Computed values

| compound | space group | theory | remark | calculated absorption onset relative to the band gap [eV] | optical absorption edge at 10 μm⁻¹ (direct transitions only) [eV] | coefficient of direct absorption for 589 nm light [per μm] | theoretical maximum power conversion efficiency of a 0.5 μm thick solar cell from direct absorption [%] |
|---|---|---|---|---|---|---|---|
| ZnP4 | P21/c | r2SCAN shifted to the HSE06 gap | - | 0.51 | 2.37 | 7.2 | 15.5 |
| AgBiGe2Se6 | C2/c, No. 15 | r2SCAN+rVV10 shifted to the HSE06 gap | - | 0.41 | 1.78 | 17 | 21.1 |
| Rb2Li2HfS4 | C2/m, No. 12 | r2SCAN shifted to the HSE06 gap | - | 0.08 | 3.86 | 0.00 | 11.2 |
| ScU3O10 | P-1 | r2SCAN+U shifted to the HSE06 gap | - | 0.01 | 4.25 | 0.00 | 2.4 |
| Ba2ZnSe3 | Pnma | r2SCAN+rVV10 shifted to the HSE06 gap | - | 0.15 | 3.47 | 0.00 | 7.2 |
| CsCeZnTe3 | Cmcm, No. 63 | r2SCAN+rVV10 shifted to the HSE06 gap | - | 0.97 | 3.51 | 0.00 | 5.0 |
| BiMg2CrO6 | Cmcm | r2SCAN+U shifted to the HSE06 gap | - | 0.25 | 4.18 | 0.90 | 12.5 |
| Fr4PtS | P4/mmm, No. 123 | r2SCAN shifted to the HSE06 gap | - | 0.41 | 2.96 | 1.4 | 16.9 |
| RbVS3 | Cmc21, No. 36 | r2SCAN+rVV10 shifted to the HSE06 gap | - | 0.39 | 2.09 | 11 | 20.2 |
| V3O2F6 | P-1, No. 2 | r2SCAN+U shifted to the HSE06 gap | - | 0.00 | 2.28 | 0.00 | 18.3 |
| RbCeCuSe3 | Cmcm, No. 63 | r2SCAN+rVV10 shifted to the HSE06 gap | - | 0.20 | 2.08 | 11 | 22.8 |
| PbIr4S8 | C2 | r2SCAN shifted to the HSE06 gap | - | 0.73 | 1.82 | 11 | 8.7 |
| YOs3O9 | P21/m | r2SCAN shifted to the HSE06 gap | - | 0.13 | 1.60 | 51 | 29.5 |
| PaSeSBr | P3m1 | r2SCAN+rVV10 shifted to the HSE06 gap | - | 0.06 | 2.24 | 0.00 | 18.1 |
| KV4O8 | C2/m, No. 12 | r2SCAN+U shifted to the HSE06 gap | - | 0.24 | 1.71 | 19 | 25.3 |
| Fe10OF19 | Amm2 | r2SCAN+U shifted to the HSE06 gap | - | 1.39 | 5.87 | 0.089 | 4.1 |
| C10H18Cl4CuN4 | P-1 | r2SCAN+rVV10 shifted to the HSE06 gap | - | 0.02 | 3.74 | 0.00 | 7.0 |
| SrPbTe2 | R-3m | r2SCAN+rVV10 shifted to the HSE06 gap | - | 0.26 | 2.70 | 0.00 | 13.9 |
| KMn(CN)3 | P21/c, No. 14 | r2SCAN shifted to the HSE06 gap | - | 0.16 | 2.25 | 0.00 | 16.1 |
| Rb2CuHgCl6 | I4/mmm, No. 139 | r2SCAN+rVV10 shifted to the HSE06 gap | - | 0.05 | 2.28 | 0.00 | 18.1 |
| KAg2SbS4 | I-42m, No. 121 | r2SCAN+rVV10 shifted to the HSE06 gap | - | 1.20 | 2.61 | 0.00 | 5.7 |
| Cr2WF8 | P-1, No. 2 | r2SCAN+U shifted to the HSE06 gap | - | 0.01 | 3.05 | 0.00 | 7.6 |
| CsScTe2 | R-3m, No. 166 | r2SCAN shifted to the HSE06 gap with spin–orbit coupling | - | 0.62 | 2.23 | 6.4 | 15.0 |
| Bi2PoO4Se | P4/mmm, No. 123 | r2SCAN shifted to the HSE06 gap | - | 0.88 | 2.40 | 0.48 | 10.2 |
| Rb2Ga2Sb2Se | C2/m | r2SCAN+rVV10 shifted to the HSE06 gap | - | 0.34 | 1.73 | 21 | 11.2 |
| Rb3Ag2HAs4O14 | P-1, No. 2 | r2SCAN shifted to the HSE06 gap | - | 0.01 | 2.36 | 0.00 | 9.6 |
| SnNbO4 | Cm, No. 8 | r2SCAN shifted to the HSE06 gap | - | 0.44 | 3.10 | 0.00 | 11.8 |
| K2Bi8Se13 | C2/m | r2SCAN shifted to the HSE06 gap with spin–orbit coupling | - | 0.21 | 1.58 | 42 | 21.2 |
| Nd3IrO7 | P21/c, No. 14 | r2SCAN shifted to the HSE06 gap | 4f levels left out | 0.06 | 2.01 | 9.0 | 23.1 |
| RbCoHfS3 | P21/m, No. 11 | r2SCAN shifted to the HSE06 gap | - | 0.12 | 1.94 | 7.2 | 29.1 |
| La3Tc2O10 | C2/m, No. 12 | r2SCAN shifted to the HSE06 gap | - | 0.12 | 1.20 | 1.5 | 27.0 |
| SrLa2Se4 | I-42d, No. 122 | r2SCAN+rVV10 shifted to the HSE06 gap | - | 0.21 | 3.15 | 0.00 | 6.6 |